Simulation summary

compound & space group & functional & stiffness matrix element C33 [GPa] & stiffness matrix element C44 [GPa] & VRH Poisson's ratio & polycrystalline longitudinal sound velocity [km s⁻¹] & isotropic aggregate V$_S$ [km s⁻¹] & θ$_D$^el [K] \\
\hline
ZrOSe & No. 129 & r2SCAN & 182.9 & 93.46 & 0.274 & 6.134 & 3.424 & 459.9 \\